| compound | symmetry | system | theory | result | measured |
|---|---|---|---|---|---|
| RhPS | Pca2_1, No. 29 | - | r2SCAN+rVV10 | volumetric mass density 6.11 g cm⁻³; decomposition energy (negative if stable) -221 meV/atom; atomisation energy per atom 5.04 eV/atom | RhPS (pyrite type): density 6.14 g/cm³ (298 K, X-ray density) |
| Al3CdSb4 | I-42m, No. 121 | - | DFT-r2SCAN | volumetric mass density 4.63 g cm⁻³; decomposition energy (negative if stable) 72 meV/atom; atomisation energy per atom 2.90 eV/atom; N(E_F) 0.50 per eV per atom | - |
| Tl2HgS2 | I4/mmm | - | DFT-HSE06 | calculated E_g 0.78 eV | - |
| NbTeS4 | P21/c | - | DFT-r2SCAN | energy width of the hyperbolic regime 1.77 eV; chroma 14; lightness in CIE L*a*b* colour space 58; a* 13; CIELAB b* 4; smallest eigenvalue of the plasma frequency tensor 0.42 eV | - |
| RbB18N18(N3) | Pm | - | r2SCAN+rVV10 | formation energy from the elements -1.27 eV/atom | - |
| LiTaO2 | P63/mmc | temperature: 300 | Boltzmann equation in PET-MAD, on a structure that the potential relaxed and DFT didn't | directionally averaged lattice contribution to the thermal conductivity at 300 K (MLFF + BTE) 22.09 W/(m K); MLIP-BTE lattice thermal conductivity κ_L in the best-conducting direction at 300 K 29.30 W/(m K); LTC in the most thermally resistive direction at 300 K from the phonon Boltzmann equation with MLIP force constants 7.68 W/(m K); highest-to-lowest directional ratio of lattice thermal conductivity κ_l at 300 K obtained by solving the BTE with a machine learning potential (MLP) 3.81; Tr(κ_L)/3 of the isotope-pure crystal at 300 K from the phonon Boltzmann equation with an ML interatomic potential 22.16 W/(m K); MLIP-predicted mean relative line width of the phonon modes at 300 K from the Peierls-Boltzmann equation 2.23 % | - |
| IrCuO2 | P6_3/mmc, No. 194 | temperature: 300, grain: 50, mass of: Ir, mass: 103.0 | Boltzmann equation in PET-MAD, on a structure that the potential relaxed and DFT didn't, with Ir's mass set to 103 | average lattice thermal conductivity at 300 K for a grain size of 50 nm (BTE, machine-learning potential, atomic mass of one element changed) 14.18 W/(m K) | - |
| WRh2O6 | P312, No. 149 | - | r2SCAN+U | average volume per atom 10.6 Å³ per atom | - |
| Al3CuSiAs4Te | P1, No. 1 | - | DFT-r2SCAN | bulk modulus K 73 GPa | - |
| Li2Ca(O2)2 | C2/m | - | BSE on r2SCAN | X-ray linear dichroism (XLD) at the oxygen K edge 16.24 Mb; redshift of the first oxygen K-edge peak from the conduction band onset by the Bethe-Salpeter equation 4.7 eV | - |
| stannic oxide | C2/m, No. 12 | - | DFT-r2SCAN | shear modulus of elasticity 74 GPa; elastic modulus 195 GPa | SnO2 (P42/mnm): shear modulus 101.7 GPa, Young's modulus 263 GPa (298 K) |
| TiZrB4 | P6/mmm, No. 191 | - | DFT-r2SCAN | calculated E_g 0.00 eV | - |